Calculated properties

Calculations on gaseous Ru(cod) (name: (1,5-cyclooctadiene)ruthenium) with binary-encounter-Bethe (BEB) theory on G0W0 levels//ωB97X-D3(BJ) (remark: not checked against measurements) yield a total electron-impact ionization cross section at 50 eV of 30.9 Å², a total electron-impact ionization cross section at 70 eV of 31.9 Å², a total electron-impact ionization cross section at 100 eV of 30.5 Å², a total electron-impact ionization cross section at 200 eV of 23.8 Å², a total electron-impact ionization cross section at 500 eV of 13.8 Å² and a total electron-impact ionization cross section at 1000 eV of 8.34 Å².
With binary-encounter-Bethe (BEB) theory on G0W0 levels//ωB97X-D3(BJ), we obtain for gaseous MoO2(acac) (name: (acetylacetonato)dioxomolybdenum) (remark: not checked against measurements) a total electron-impact ionization cross section at 50 eV of 20.7 Å², a total electron-impact ionization cross section at 70 eV of 22.6 Å², a total electron-impact ionization cross section at 100 eV of 22.6 Å², a total electron-impact ionization cross section at 200 eV of 18.8 Å², a total electron-impact ionization cross section at 500 eV of 11.5 Å² and a total electron-impact ionization cross section at 1000 eV of 7.05 Å².
With binary-encounter-Bethe (BEB) theory on G0W0 levels//ωB97X-D3(BJ), we obtain for gaseous AlMe(Me-amd) (name: (N,N'-dimethylacetamidinato)(methyl)aluminium) (remark: not checked against measurements) a total electron-impact ionization cross section at 50 eV of 21.7 Å², a total electron-impact ionization cross section at 70 eV of 22.6 Å², a total electron-impact ionization cross section at 100 eV of 21.6 Å², a total electron-impact ionization cross section at 200 eV of 16.8 Å², a total electron-impact ionization cross section at 500 eV of 9.74 Å² and a total electron-impact ionization cross section at 1000 eV of 5.87 Å².
Calculations on gaseous SnCl(NMe2)2 (name: chlorobis(dimethylamido)tin) with binary-encounter-Bethe (BEB) theory on G0W0 levels//ωB97X-D3(BJ) (remark: not checked against measurements) yield a total electron-impact ionization cross section at 50 eV of 24.3 Å², a total electron-impact ionization cross section at 70 eV of 25.3 Å², a total electron-impact ionization cross section at 100 eV of 24.2 Å², a total electron-impact ionization cross section at 200 eV of 18.8 Å², a total electron-impact ionization cross section at 500 eV of 10.8 Å² and a total electron-impact ionization cross section at 1000 eV of 6.50 Å².
With binary-encounter-Bethe (BEB) theory on G0W0 levels//ωB97X-D3(BJ), we obtain for gaseous Fe(C4H6) (name: (butadiene)iron) (remark: not checked against measurements) a total electron-impact ionization cross section at 50 eV of 14.2 Å², a total electron-impact ionization cross section at 70 eV of 15.0 Å², a total electron-impact ionization cross section at 100 eV of 14.8 Å², a total electron-impact ionization cross section at 200 eV of 12.1 Å², a total electron-impact ionization cross section at 500 eV of 7.43 Å² and a total electron-impact ionization cross section at 1000 eV of 4.60 Å².